At the ωB97X-D3(BJ) level, gaseous Fe(iPr-amd)2 (name: bis(N,N'-diisopropylacetamidinato)iron) shows a Fe-N distance (center to ligand) of 2.051 Å, a smallest N-Fe-N angle of 65 degrees and a largest N-Fe-N angle of 141 degrees.